DFT results

| compound | symmetry | method | net magnetization [μ_B/atom] |
|---|---|---|---|
| Cs2Pb2O3 | I213 | r²SCAN | 0.0 |
| K4NaGaV4O14 | P-4 | r2SCAN+U | 0.0 |